{"formula": "rhombohedral SnS2", "sg": "R-3m, #166", "xc": "PET-OMAD-S+D3(BJ) (machine-learned potential)", "E − E_1T [meV/atom]": -0.24}
{"formula": "SnSe2", "sg": "Fd-3m", "xc": "HSE06+D3(BJ)", "remark": "doubtful: it includes the strain energy of another functional's geometry", "E − E_1T [meV/atom]": 8.14}